{"formula": "amorphous HfO2 with 6.7 OH per nm²", "case": "reaction O-H* + GaMe3 → O-GaMe2* + CH4 (GaMe3 = trimethylgallium) at a full inhibitor layer of aniline (bound by aniline + OH* → C6H6N* + H2O; 4.2 per nm²), 1.19 nm² cell, gas at 10 Pa", "xc": "transition-state theory on r²SCAN+rVV10", "remark": "not checked against measurements; one patch of a glass that a learned potential made; with estimated vibrations", "log10 of the site-normalised net rate (s⁻¹) at 150 °C, parallel reactions not considered": -12.6, "log10 of the site-normalised net rate (s⁻¹) at 250 °C, parallel reactions not considered": -10.9, "log10 of the site-normalised net rate (s⁻¹) at 350 °C, parallel reactions not considered": -9.8}
{"formula": "bare Cu(111)", "case": "trihydrido(trimethylamine)aluminium adsorbed on a full inhibitor layer of aniline (bound by aniline → C6H6N* + ½ H2; 5.4 per nm²), 1.48 nm² cell", "xc": "optB88-vdW//r²SCAN+rVV10", "remark": "not checked against measurements", "adsorption energy of the intact molecule, negative when bound [eV]": -0.44}
{"formula": "α-cristobalite SiO2(101) slab terminated by single silanols at a coverage of 4.9 nm⁻²", "case": "tricarbonyl(trimethylenemethane)ruthenium adsorbed on a full inhibitor layer of (dimethylamino)trimethylsilane (bound by SiMe3(NMe2) + H* → SiC3H9* + C2H7N; 2.5 per nm²), 10 Pa gas pressure, 1.63 nm² cell", "xc": "transition-state theory on r²SCAN+rVV10", "remark": "not checked against measurements; with estimated vibrations", "log₁₀ of the equilibrium fractional surface coverage of the undissociated molecule at 250 °C, reactions excluded": -9.9}
{"formula": "clean Ru(0001) surface", "case": "reaction Ru(EtCp)2 → C14H17Ru* + H* (by C-H scission; Ru(EtCp)2 = bis(ethylcyclopentadienyl)ruthenium) at a full inhibitor layer of pinacolborane (bound by HBpin → BC6H12O2* + ½ H2; 2.5 per nm²), 1.57 nm² of surface per supercell", "xc": "rev-vdW-DF2//r²SCAN+rVV10", "remark": "not checked against measurements", "E_TS relative to the separated reactants [eV]": 1.51, "surface reaction barrier starting from the adsorbed state [eV]": 2.07, "change in transition-state energy on inhibition, inhibited minus uninhibited, most favourable site on each surface [eV]": 3.35, "ΔE_r for forming the adsorbed products from the non-interacting reactants [eV]": 0.84}
{"formula": "amorphous Ta2O5 with 4.7 OH per nm² after RuCpEt(CO)2 chemisorption by O-H* + RuCpEt(CO)2 → O-Ru(C5H5)(CO)2* + C2H6", "case": "reaction Ru(C5H5)(CO)2* + H2 → RuH(CO)2* + CpH, 1.27 nm² of surface per supercell", "xc": "r²SCAN+rVV10", "remark": "one patch of a glass that a learned potential made; the slab has a lower form", "interatomic distance across the newly formed Ru–H bond in the relaxed product [Å]": 1.55}
{"formula": "amorphous MoO3 slab with a surface OH density of 4.1 per nm², modeling the native oxide on molybdenum", "case": "reaction Ru(EtCp)2 → C14H17Ru* + H* (by C-H scission, and then H2O leaves to the gas; Ru(EtCp)2 = bis(ethylcyclopentadienyl)ruthenium) at a full inhibitor layer of butanethiol (bound by BuSH + OH* → C4H9S* + H2O; 4.1 per nm²), less one molecule per cell,, 1.46 nm² of surface per supercell", "xc": "r²SCAN+rVV10", "remark": "not checked against measurements; one patch of a glass that a learned potential made", "E_TS relative to the separated reactants [eV]": 0.95, "surface reaction barrier starting from the adsorbed state [eV]": 1.95, "change in transition-state energy on inhibition, inhibited minus uninhibited, most favourable site on each surface [eV]": 0.90, "ΔE_r for forming the adsorbed products from the non-interacting reactants [eV]": -0.03, "overall reaction energy, separated reactants to separated products [eV]": 1.72}
{"formula": "TiN(100) (clean surface)", "case": "reaction C2H5* + H2 → C2H6 + H* at a full inhibitor layer of iodoethane (bound by EtI → C2H5* + I*; 1.7 per nm²), 10 Pa gas pressure, 1.78 nm² cell", "xc": "transition-state theory on rev-vdW-DF2//r²SCAN+rVV10", "remark": "r2SCAN+rVV10 missed its lab check on layers' densities and losses; the loss may only thin the layer", "log10 of the site-normalised net rate (s⁻¹) at 150 °C, parallel reactions not considered": -3.4, "log10 of the site-normalised net rate (s⁻¹) at 250 °C, parallel reactions not considered": -2.4, "log10 of the site-normalised net rate (s⁻¹) at 350 °C, parallel reactions not considered": -1.6, "log10 of the site-normalised net rate (s⁻¹) at 450 °C, parallel reactions not considered": -1.1}
{"formula": "(2×1)-O/W(110) with 1/2 ML of O at 3-fold sites", "case": "MoO2Cl2 adsorbed on a full inhibitor layer of (dimethylamino)trimethylsilane (bound by SiMe3(NMe2) → SiC3H9* + C2H6N*; 1.2 per nm²), less one molecule per cell,, 10 Pa gas pressure, 1.70 nm² cell", "xc": "transition-state theory on optB88-vdW//r²SCAN+rVV10", "remark": "not checked against measurements; with estimated vibrations", "log₁₀ of the equilibrium fractional surface coverage of the undissociated molecule at 400 °C, reactions excluded": -0.3}
{"formula": "Si(100)-(2×1), with one H on each dimer atom, carrying the product of Ru(chd)(CO)3 → Ru(chd)(CO)2* + CO", "case": "H2 adsorbed, 1.18 nm² of surface per supercell", "xc": "transition-state theory on ωB97M-V//r²SCAN+rVV10", "remark": "not checked against measurements", "log10 of the rate constant for non-dissociative desorption in s⁻¹ at 150 °C": 12.5, "log10 of the rate constant for non-dissociative desorption in s⁻¹ at 250 °C": 12.5, "log10 of the rate constant for non-dissociative desorption in s⁻¹ at 350 °C": 12.5, "log10 of the rate constant for non-dissociative desorption in s⁻¹ at 450 °C": 12.4}
{"formula": "Ru(0001) surface covered by disordered RuO2 with 3.8 OH/nm² (Ru native-oxide model)", "case": "reaction Hf(NMe2)4 → C8H23HfN4* + H* (by C-H scission; Hf(NMe2)4 = tetrakis(dimethylamido)hafnium) at a full inhibitor layer of butanethiol (bound by BuSH + OH* → C4H9S* + H2O; 3.8 per nm²), less one molecule per cell,, 10 Pa gas pressure, 1.57 nm² cell", "xc": "transition-state theory on rev-vdW-DF2//r²SCAN+rVV10", "remark": "not checked against measurements; an unconfirmed saddle; its electronic state is in doubt; one patch of a glass that a learned potential made; the product can fall back, so it assumes a further step that takes 1 s; the reference layer relaxed to a lower form; with estimated vibrations", "log10 of the site-normalised net rate (s⁻¹) at 150 °C, parallel reactions not considered": -17.3, "log10 of the site-normalised net rate (s⁻¹) at 250 °C, parallel reactions not considered": -17.5, "log10 of the site-normalised net rate (s⁻¹) at 350 °C, parallel reactions not considered": -17.7}
{"formula": "OH-covered wurtzite CoO(0001) (5.7 bridging OH/nm²) as a model for the native oxide on Co", "case": "MoCl5 adsorbed on a full inhibitor layer of butylphosphonic acid (bound by BuPO3H2 → PC4H10O3* + H*; 2.8 per nm²), less one molecule per cell,, 10 Pa gas pressure, 1.40 nm² cell", "xc": "transition-state theory on r²SCAN+rVV10", "remark": "not checked against measurements; its electronic state is in doubt; with estimated vibrations", "log₁₀ of the equilibrium fractional surface coverage of the undissociated molecule at 400 °C, reactions excluded": 0.0}